Task: estimate the transition-state theory on r2SCAN+rVV10 result for MoCl5 adsorbed on a full inhibitor layer of 1-octanethiol (bound by OctSH → C8H17S* + ½ H2; 5.6 per nm²), less one molecule per cell, on bare (100) face of TiN (1.78 nm² cell) (remark: not checked against measurements; the adsorbed precursor is ionized, so this holds only at about one per cell; the reference layer relaxed to a lower form; with estimated vibrations).
Answer: Arrhenius activation energy E_a,des for desorption of the intact molecule, T = 400 °C 0.85 eV, log₁₀ of the Arrhenius prefactor for desorption of the intact molecule, in s⁻¹, at 400 °C 16.8, log10 of the molecular desorption rate constant in s⁻¹ at 250 °C 8.6, log10 of the molecular desorption rate constant in s⁻¹ at 400 °C 10.5 and log10 of the molecular desorption rate constant in s⁻¹ at 550 °C 11.6

Q: What does transition-state theory on optB88-vdW//r2SCAN+rVV10 give for GaCl3 adsorbed on a full inhibitor layer of (dimethylamino)trimethylsilane (bound by SiMe3(NMe2) + H* → SiC3H9* + C2H7N; 2.8 per nm²), less one molecule per cell, on a-SiO2 slab with 4.1 surface OH per nm² (1.45 nm² cell) (remark: not checked against measurements; one patch of a glass that a learned potential made; the slab has a lower form; with estimated vibrations)?
A: The Arrhenius activation energy E_a,des for desorption of the intact molecule, T = 250 °C is 1.08 eV, the log10 of the molecular desorption rate constant in s⁻¹ at 150 °C is 5.0, the log10 of the molecular desorption rate constant in s⁻¹ at 250 °C is 7.4 and the log10 of the molecular desorption rate constant in s⁻¹ at 350 °C is 9.1.